Calculated properties

compound	symmetry	case	method	remark	result	experimental value
lanthanum dititanate	Cmc2_1	(010) in-plane biaxial strain of -1.5%, no out-of-plane cell relaxation	HSEsol	-	computed direct gap E_g,dir 4.478 eV	unstrained La2Ti2O7 (monoclinic perovskite, P21): band gap 3.8 eV
TiW5N6	C2/m	-	PBEsol	-	mass density 14.04 g/cc; mean distance to the closest neighbouring atom 2.046 Å; unit-cell edge length a 9.739 Å; b-axis length 4.035 Å; lattice parameter c 6.373 Å; angle between the a and c axes of the conventional cell 96.88 degrees	-
Li1 Na1 Se4 V2	P2/m	-	PW91	-	total magnetic moment per atom 0.50 μB per atom	-
Ge1 Si7	Cmm2	under 1.5 GPa pressure	mBJ	-	computed bandgap energy 0.91 eV	-
Zn2HgTe3	Imm2	-	PET-OMat-S (machine-learned potential)	without LO-TO splitting	maximum zone-center phonon frequency (no LO-TO splitting) 169 cm-1	-
SnCdO2	P4mm	at 1.5 GPa	PBE+D3(BJ)	-	volumetric strain -4.541 %	-
PdFe	Pm-3m	on the lattice of CoFe	PBE	-	total magnetic moment per atom 1.62 μB per atom	unstrained PdFe (disordered fcc, Fm-3m): saturation moment per atom 1.5 μB (298 K, atomically disordered)
LuSbPNF2	Pm	+0.8% biaxial strain in the (010) plane	PET-OMat-S (machine-learned potential)	-	average volume per atom 18.6 Å^3/atom	-
Br1 Ni3 P1 Sb2	C2	under uniaxial strain of +1.5% in the [100] direction	PBEsol	-	distance from Br to its farthest first-shell neighbor 2.414 Å	-
Al1 In1 N2	Cm	biaxially strained by +1.5% in the (001) plane	LDA	-	computed direct gap E_g,dir 1.216 eV	Al0.5In0.5N (alloy, wurtzite, P63mc): optical gap 2.56 eV (film, sputtered on sapphire, degenerate n-type 10^20-10^21 cm-3, Burstein-Moss shifted)
Al2 S1 Se1	P3m1	biaxially strained by -0.8% in the (0001) plane	PBE+D3(BJ)	-	frequency of the lowest Γ-point optical mode (negative values denote imaginary frequencies) 22.35 cm-1	-
orthorhombic nickel monosilicide	Pnma	+2% strain along [001], no Poisson relaxation	PET-OMat-S (machine-learned potential)	-	strain energy 3.417 meV per atom; σ (uniaxial, tension positive) 4.398 GPa	-